DFT results

Q: What does PET-MAD-S 1.6 (machine-learned potential) give for titanium gallium carbide (Ti2GaC) (R3m)?
A: The arithmetic mean of the Voigt and Reuss shear moduli is 95.94 GPa, the Young's modulus (Voigt–Reuss–Hill average) is 232.9 GPa, the single-crystal elastic constant C11 is 274.6 GPa, the single-crystal elastic constant C12 is 71.38 GPa, the single-crystal elastic constant C13 is 69.03 GPa and the single-crystal elastic constant C33 is 253.1 GPa.

Q: What does PBEsol give for AlIn4P2N3 (Imm2)?
A: The arithmetic mean of the Voigt and Reuss shear moduli is 44.15 GPa, the Young's modulus (Voigt–Reuss–Hill average) is 116.3 GPa, the maximum phonon frequency at Γ (simulation cell) is 535.6 cm-1, the E_mix (ref. In4AlP5 and In4AlN5, both Imm2) is 143.7 meV atom⁻¹, the Poisson's ratio from the Hill-averaged bulk and shear moduli is 0.317 and the estimated Vickers hardness (empirical correlation) is 6.667 GPa.

Task: estimate the PET-OMat-S (machine-learned potential) result for Ba4TeSI2 (P2/m).
Answer: arithmetic mean of the Voigt and Reuss shear moduli 11.42 GPa, Young's modulus (Voigt–Reuss–Hill average) 29.40 GPa, Poisson's ratio from the Hill-averaged bulk and shear moduli 0.287, longitudinal sound velocity v_l (polycrystalline) 2.823 km s⁻¹, S-wave velocity of the polycrystalline material 1.542 km s⁻¹ and θ_D from the mean sound velocity 147.7 K

Q: What does MACE-MPA-0 (machine-learned potential) give for TiCoAl (I4mm)?
A: The arithmetic mean of the Voigt and Reuss shear moduli is 52.76 GPa, the Young's modulus (Voigt–Reuss–Hill average) is 140.1 GPa, the single-crystal elastic constant C11 is 212.5 GPa, the single-crystal elastic constant C12 is 102.9 GPa, the single-crystal elastic constant C13 is 111.6 GPa and the single-crystal elastic constant C33 is 153.7 GPa.